First-principles data

With DD-PBE0 on HSE06 geometries, we obtain for v_Ga–As_Ga in gallium(III) arsenide (0 charge state, S = 1/2, symmetry close to C1) (remark: probably depends on the cell's size) a net spin on all the As atoms of 0.85 electrons and a net spin on all the Ga atoms of 0.15 electrons.